Computed values

Within DFT (r2SCAN), AgO8W2Y [P2/c] is found to have an enthalpy of formation of -2.45 eV per atom.